Simulation summary

Compound; Space group; Theory; Volume [Å³ per atom]
LiZr8Nb7C16; P-1, No. 2; r2SCAN meta-GGA; 12.1
Si2BAs; I-42d; r2SCAN meta-GGA; 16.2
Ra3Sc2O6; I4/mmm, No. 139; r2SCAN meta-GGA; 17.8
TmAgTe2; P-3m1, No. 164; r²SCAN+rVV10; 27.6
CsTl3Bi2; P6/mmm, No. 191; r²SCAN+rVV10; 36.3
Al2VO4; Imma, No. 74; r²SCAN+U; 9.6
Hg2InSb5; Cm; r2SCAN meta-GGA; 30.2
Au2Ga2Te3Se; C2, No. 5; r²SCAN+rVV10; 28.2
Ni2HfSi; P6_3/mmc, No. 194; r2SCAN meta-GGA; 13.5
NiPd2Te2; Ibam, No. 72; r2SCAN meta-GGA; 18.7
Sr24NbV15O64; R3m; r2SCAN meta-GGA; 14.2
LuGe2; Cmcm; r2SCAN meta-GGA; 20.0
Tb2GeCl2; P-3m1, No. 164; r²SCAN+D4; 26.7
ordered Hg0.5Cd0.5Te; P-4m2, No. 115; DFT (PBEsol); 34.3
Y2CI2; P-3m1, No. 164; r²SCAN+rVV10; 27.0
Zn2Ge2SbP3; C2, No. 5; r²SCAN+rVV10; 21.6